Q: What does DFT-r2SCAN give for the (10-1) surface of NiTaVO6 (space group C2/m)?
A: The specific surface energy is 0.92 J m-2.

Q: What does DFT-r2SCAN give for the (11$\bar{1}$) facet of Al$_{2}$CuSi$_{2}$As$_{5}$ (space group C2, No. 5) (remark: may be polar)?
A: The specific surface energy is 0.88 J m-2.

Task: estimate the r2SCAN+rVV10 result for the (011) facet of CdCs$_{2}$GeTe$_{4}$ (space group Fddd, No. 70).
Answer: specific surface energy 0.18 J m-2

Q: What does DFT-r2SCAN give for the (10-1) surface of SmAc3Be4O10 (space group P1)?
A: The specific surface energy is 1.29 J m-2.

Q: What does DFT-r2SCAN give for the (221) surface of Y3AlPo6 (space group Cmc21)?
A: The specific surface energy is 0.34 J m-2.

Q: What does DFT-r2SCAN give for the (111) surface of Ba8Pb2Sn3Sb3O24 (space group Pm-3m)?
A: The specific surface energy is 0.99 J m-2.

Task: estimate the DFT-r2SCAN result for the (110) facet of AlBe$_{3}$Rh$_{4}$ (space group Im$\bar{3}$m, No. 229).
Answer: specific surface energy 2.38 J m-2

Q: What does DFT-PBEsol give for the (212) surface of HfBeGa2 (space group P4/mmm)?
A: The specific surface energy is 1.69 J m-2.

Task: estimate the DFT-r2SCAN result for the (001) facet of Re$_{4}$NbTa$_{5}$ (space group P4/mmm, No. 123).
Answer: specific surface energy 3.57 J m-2

Q: What does r2SCAN+rVV10 give for the (11-21) surface plane of KGaAl2SnP4 (space group P63mc, No. 186) (remark: may be polar)?
A: The specific surface energy is 1.05 J m-2.

Q: What does r2SCAN+rVV10 give for the (010) facet of ZnSr$_{2}$As$_{2}$ (space group Ibam, No. 72)?
A: The specific surface energy is 0.60 J m-2.

Task: estimate the DFT-r2SCAN result for the (100) facet of AlGaCuNb (space group Pmmm, No. 47).
Answer: specific surface energy 1.93 J m-2

Task: estimate the r2SCAN+rVV10 result for the (100) surface of Al4SbAs3 (space group Pmn21).
Answer: specific surface energy 0.82 J m-2

Q: What does DFT-r2SCAN give for the (101) facet of Be$_{9}$Ag$_{2}$S$_{10}$ (space group P$\bar{4}$m2, No. 115)?
A: The specific surface energy is 0.69 J m-2.

Task: estimate the DFT-r2SCAN result for the (310) facet of α-Ta$_{5}$Si$_{3}$ (space group I4/mcm, No. 140).
Answer: specific surface energy 2.74 J m-2

Q: What does r2SCAN+U give for the (110) facet of TiFeBiBaO$_{6}$ (space group Pmc2$_{1}$, No. 26)?
A: The specific surface energy is 0.96 J m-2.

Q: What does DFT-r2SCAN give for the (021) facet of AlCo$_{3}$Si$_{5}$ (space group Imm2, No. 44) (non-spin-polarized)?
A: The specific surface energy is 1.86 J m-2.

Q: What does DFT-r2SCAN give for the (110) surface of GdFeNi2Cu2 (space group Cmmm)?
A: The specific surface energy is 1.77 J m-2.

Q: What does r2SCAN+U give for the (110) facet of WCaRa$_{2}$O$_{6}$ (space group Fm$\bar{3}$m, No. 225)?
A: The specific surface energy is 1.07 J m-2.

Q: What does DFT-r2SCAN give for the (120) facet of Al$_{5}$Ba$_{2}$RbSi$_{3}$O$_{16}$ (space group P1, No. 1) (remark: may be polar)?
A: The specific surface energy is 1.31 J m-2.

Q: What does DFT-r2SCAN give for the (011) surface of Zr2CoNiGeSb (space group I212121) (no spin)?
A: The specific surface energy is 1.98 J m-2.

Task: estimate the DFT-r2SCAN result for the (211) facet of W$_{2}$B (space group I4/mcm, No. 140).
Answer: specific surface energy 3.28 J m-2

Q: What does DFT-r2SCAN give for the (10$\bar{1}$) facet of CuNi$_{2}$Co$_{4}$FeB$_{4}$ (space group Pm, No. 6)?
A: The specific surface energy is 2.47 J m-2.

Q: What does DFT-r2SCAN give for the (11$\bar{2}$0) facet of SnZrO$_{3}$ (space group R3m, No. 160)?
A: The specific surface energy is 0.86 J m-2.